First-principles data

With MN15-L, we obtain for CoPd [R-3m, #166] (pressure: 6 GPa) a net magnetization of 1.12 μB per atom. Measurements on CoPd (Fm-3m) at ambient pressure find a saturation moment per atom of 1.16 μB (extrapolated to 0 K and infinite field, magnetic induction).